{"compound": "N occupying the oxygen site in amorphous 2:1:2 In-Ga-Zn oxide", "system": "site average", "method": "HSE06 (relaxed in HSE06)", "remark": "a learned potential made the glass; not checked against measurements, and a related check on crystals missed", "Ec − ε(0/−1) [eV]": 0.79, "ε(+1/−1) − Ev [eV]": 1.70, "ε(0/−1) − Ev [eV]": 1.56}
{"compound": "the aqueous equilibrium [VO2(OH)2]⁻ + C3H4O4 ⇌ [VO2(C3H2O4)(H2O)]⁻ + H2O", "system": "ligand, in any protonation state: malonate", "method": "ωB97M-V/SMD//B3LYP-D4 with no outer waters", "remark": "not checked against measurements, and ωB97M-V/SMD's mean absolute error on binding constants is 8.1 log units", "log10(Keq) at T = 25 °C": 1.7, "ΔG° of reaction at 25 °C [kJ mol⁻¹]": -9.8}
{"compound": "gaseous Hf(OEt)", "system": "name: ethoxohafnium", "method": "ωB97M-V without VV10//ωB97X-D3(BJ)", "total dipole moment [D]": 1.18}
{"compound": "amorphous indium gallium zinc oxide with an atomic ratio of In:Ga:Zn = 1:1:4", "system": "O atom (neighbours Ga at 1.94 Å (which has 4 O), Zn at 2.00 Å (4 O), Zn at 2.03 Å (4 O), Zn at 2.09 Å (4 O); 2.73 Å from the defect) at an O vacancy (charge +1; the missing O was bonded to 1 In, 1 Ga and 2 Zn; nearest metals Ga at 1.8 Å, Zn at 2.2 Å, In at 2.5 Å, Zn at 2.6 Å and Zn at 3.2 Å)", "method": "HSE06 on r2SCAN geometries", "remark": "not checked against measurements; a learned potential made the glass; this form is never the stable one in HSE06", "A_iso(¹⁷O) [MHz]": -59.2, "principal ¹⁷O hyperfine coupling constant of smallest magnitude [MHz]": -46.7, "intermediate-magnitude principal value of the ¹⁷O hyperfine tensor [MHz]": -46.9, "largest-magnitude principal component of the oxygen-17 hyperfine interaction [MHz]": -83.8}
{"compound": "C", "space_group": "Fd-3m", "system": "interstitial Ar, in the lowest form on its migration path", "method": "PBEsol", "remark": "the same calculation in r2SCAN missed its lab check", "minimum principal component of the elastic dipole tensor for q = 0 (positive = expansive) [eV]": 18.9, "P2 (q = 0), elastic dipole tensor eigenvalue with P1 ≤ P2 ≤ P3 (positive for expansion) [eV]": 64.5, "largest principal value of the elastic dipole tensor in charge state 0 (positive for lattice expansion) [eV]": 66.7}
{"compound": "monoclinic zirconia", "space_group": "P21/c", "system": "indium on the zirconium site, net magnetization 1 μB (q = 0), 0 μB (q = -1)", "method": "DD-r2SCAN", "remark": "the same atoms are lower as another defect; such values missed their lab check", "vertical emission energy for radiative capture of an electron by the defect in charge state 0 [eV]": 3.53}
{"compound": "Q³ α-cristobalite SiO2(101) surface (4.9 SiOH nm⁻²)", "system": "band of the antisymmetric C-H stretch of CH3 bonded to N (the higher in wavenumber of 2 such; one mode per cell) at the reacting site after the step O-Hf(C5H5)(NMe2)2* → O-HfH(C5H5)(NMe2)* + MeN=CH2 (earlier: HfCp(NMe2)3 binds at O-H and loses NMe2 as HNMe2), 1.6 nm² supercell", "method": "r2SCAN+rVV10", "remark": "the product may have lower forms", "mean bond length ⟨r⟩ of the stretching bonds [Å]": 1.091, "axial component of the bond's Cartesian interatomic force constant [eV/Å²]": 30.1}
{"compound": "fcc iridium", "system": "manganese-vacancy complex, at the energy minimum of the migration path", "method": "r2SCAN", "remark": "a rival form or path lies close; the same calculation in PBEsol missed its lab check", "P_min, lowest principal value of the elastic dipole tensor Pij (P > 0 for expansion) [eV]": -14.2, "intermediate eigenvalue of the elastic dipole tensor (positive for lattice expansion) [eV]": -14.0, "largest principal value of the elastic dipole tensor (positive for lattice expansion) [eV]": -13.2}
{"compound": "4H-SiC (P63mc) with Al on 6.25% of the C sites (3.0×10²¹ cm⁻³)", "system": "periodic array of neutral dopants, site beside 4 Si (hexagonal), at the undoped r2SCAN lattice, site symmetry 3m, no spin-orbit coupling", "method": "TASK on r2SCAN geometries", "remark": "not checked against measurements; another form is close in energy, and other methods may prefer it", "theoretical mean energy of the second-lowest minority-spin impurity band in the gap (above the valence band edge) [eV]": 1.64, "theoretical bottom of the second-lowest minority-spin impurity band in the gap (above the valence band edge) [eV]": 1.10, "theoretical top of the second-lowest minority-spin impurity band in the gap (above the valence band edge) [eV]": 2.95, "filling of the second-lowest minority-spin impurity band in the gap [%]": 84, "share on Al of the second-lowest minority-spin impurity band in the gap [%]": 22, "weight of the second-lowest minority-spin in-gap impurity band on the atoms neighboring Al [%]": 33}
{"compound": "diamond-cubic Ge", "space_group": "Fd-3m", "system": "Se migration by the vacancy mechanism, path: the lowest for long-range travel, on Ge's site, paired with a vacancy of Ge, charge -2", "method": "r2SCAN", "remark": "this method missed its lab check", "migration volume (positive if pressure raises the barrier) [Å3]": -2.9, "strain derivative of the migration barrier for biaxial strain in the (001) plane (tensile positive), minimum over orientations [meV/%]": 10, "strain derivative of the migration barrier for biaxial strain in the (001) plane (tensile positive), maximum over orientations [meV/%]": 24, "lowest (signed) strain coefficient of the migration energy among orientations, under uniaxial tension along [110] [meV/%]": -22, "maximum strain derivative of the migration barrier over orientations, uniaxial stress along [110] (tensile strain positive) [meV/%]": 38}
{"compound": "isolated neutral Cs–Ta atom pair", "system": "lowest-lying state found, unrestricted orbitals", "method": "scalar-relativistic PBE0", "remark": "unlike r2SCAN's", "net number of unpaired electrons at 0.6 Å": 2, "net number of unpaired electrons at 2.2 Å": 4, "net number of unpaired electrons at 2.4 Å": 4}
{"compound": "D1a WNi4", "system": "r²SCAN geometry", "method": "HSE06", "ρ₀λ product along a (constant mean free path approximation) [×10⁻¹⁶ Ω m²]": 15.9, "resistivity–mean free path product for transport along c, constant-λ approximation [×10⁻¹⁶ Ω m²]": 7.89, "resistivity-mean free path product ρλ in the constant-λ approximation (from the orientationally averaged conductivity) [×10⁻¹⁶ Ω m²]": 11.9}
{"compound": "N-for-O substitution in amorphous In-Zn oxide with 1 In to every 5 Zn", "system": "substituting for O that had Zn neighbors at 1.96, 1.98 and 2.00 Å and one In at 2.23 Å, Fermi energy at the conduction band edge, with respect to ½N2 and ½O2", "method": "r2SCAN", "remark": "a learned potential made the glass; not checked against measurements, and a related check on crystals missed; one site in one model; in a larger cell the conduction band may take its electrons", "formation energy in charge state -1 [eV]": 4.28}
{"compound": "lone molybdenum (Mo) atom on free-standing pristine monolayer 1H-MoS2, lattice stretched 6% in both in-plane directions", "method": "HSE06+rVV10 on r2SCAN+rVV10 geometries", "remark": "not checked against measurements; may not be converged; assumes that the spin changes freely", "energy barrier for passing through the monolayer from its lowest-energy site [eV]": 2.02}
{"compound": "zirconium nitride", "space_group": "Fm-3m", "system": "random distribution of zirconium vacancies, mean over directions with stationary atoms, defect-to-lattice-site ratio 5.8:100, or 12% of the zirconium positions", "method": "r2SCAN + Kubo-Greenwood on PBEsol geometries", "remark": "not checked against measurements", "residual (zero-temperature) resistivity [μΩ cm]": 64.4, "ρ_res/c (c = defect concentration) [μΩ cm per % of sites]": 11}
{"compound": "non-crystalline In2O3", "system": "In atom (bonded to 5 O at 2.03 to 2.45 Å), non-defective cell, melt-quench realization 2", "method": "HSE06 on r2SCAN geometries", "remark": "such values missed their lab check, which had only other elements; a learned potential made the glass", "¹¹⁵In NQCC (C_Q) [MHz]": -205}
{"compound": "vacancy-compensated Mn-doped ZrO2 (monoclinic, P21/c) with 3.12% Mn on cation sites and 1.56% vacancies on O sites", "system": "no applied stress, one SQS realization with cell contents Zr31MnO63", "method": "r2SCAN", "remark": "not checked against measurements", "theoretical bandgap energy (counting any defect levels) [eV]": 1.9}
{"compound": "decomposition of surface-bound CH3CH2CH2CH2 to surface-bound CH3CH2CHCH2 and hydrogen adatom on Ru(10-11)", "method": "harmonic transition-state theory on rev-vdW-DF2", "remark": "this method missed its lab check on barriers", "base-10 logarithm of the forward reaction rate constant in s⁻¹ at 200 °C": 11.9, "base-10 logarithm of the forward reaction rate constant in s⁻¹ at 300 °C": 12.1, "base-10 logarithm of the forward reaction rate constant in s⁻¹ at 400 °C": 12.2, "log10(k_rev/s⁻¹) at 300 °C, per site at unit coverages": 7.3}
{"compound": "m-hafnium oxide", "system": "interstitial copper, charge -1, atom: Cu with 4 O at 1.95 to 2.38 Å and 5 Hf at 2.54 to 2.81 Å, part of the defect", "method": "r2SCAN ΔSCF", "remark": "such values missed their lab check, which had only other elements", "Cu 2p binding energy minus that of copper substituting for hafnium in charge state -3 [eV]": 2.43, "initial-state contribution to the Cu 2p core-level shift relative to substitutional Cu on the Hf site in charge state -3 [eV]": 3.15, "final-state component of the Cu 2p CLS (vs. Cu_Hf with q = -3) [eV]": -0.72}
{"compound": "P6₃mc phase of GaN with 1.39% of its gallium atoms replaced by germanium (6.1×10²⁰ cm⁻³)", "system": "neutral dopants arranged periodically, fixed undoped r2SCAN cell, without spin-orbit interaction", "method": "r2SCAN", "remark": "not checked against measurements", "electron–dopant scattering potential (rms matrix element × cell volume) for states 0.40 Å⁻¹ apart and 0.65 eV from the band edge [eV Å³]": 100}
{"compound": "a-SiCN:H (21 at.% H, Si46N32C26H28)", "system": "reaction Si-C + NH3 → Si-NH2 + H-C of one molecule with one Si-C bond, at one 1.92 Å bond picked for a low transition state, with the attacked Si bonded to 1 H, 1 N and 2 C, and the leaving C to 1 H and 3 Si at angles of 97°, 112° and 133° to the bond, before the molecule comes", "method": "r2SCAN+rVV10", "remark": "the glass is a bond-switching model", "atoms-in-molecules (AIM) charge on the Si undergoing attack [e]": 2.80, "Bader charge on the leaving C atom [e]": -2.11}
{"compound": "N occupying the oxygen site in amorphous 4:1:1 In-Ga-Zn oxide", "system": "charge -1, as a nitride ion, with N bonded to In at 2.08 Å, In at 2.15 Å, In at 2.24 Å, In at 2.33 Å", "method": "r2SCAN", "remark": "a learned potential made the glass", "highest harmonic vibrational frequency of the defect atoms (host fixed) [1/cm]": 637, "net charge on that N (Bader partitioning) [e]": -1.51}
{"compound": "CoI* -> Co* + I* on Co/Si-terminated CoSi (100)", "method": "harmonic transition-state theory on r2SCAN+rVV10//rev-vdW-DF2", "remark": "the same calculation in rev-vdW-DF2 missed its lab check on barriers; the energy of spin polarization is rev-vdW-DF2's; the slab's lower magnetic state isn't used", "base-10 logarithm of the forward reaction rate constant in s⁻¹ at 200 °C": 2.3, "base-10 logarithm of the forward reaction rate constant in s⁻¹ at 300 °C": 4.0, "base-10 logarithm of the forward reaction rate constant in s⁻¹ at 400 °C": 5.3, "log10(k_rev/s⁻¹) at 300 °C, per site at unit coverages": 11.5}
{"compound": "(N,N'-diisopropylacetamidinato)copper dimer adsorbed on bare Cu(111)", "system": "not dissociated, surface concentration 0.67E14 cm-2", "method": "r2SCAN+rVV10", "surface distortion energy [eV]": 0.29, "ΔE_def of the adsorbate [eV]": 1.67, "interaction term of the adsorption energy, with adsorbate and surface in their deformed geometries [eV]": -4.75, "nonlocal dispersion component of E_ads [eV]": -1.76}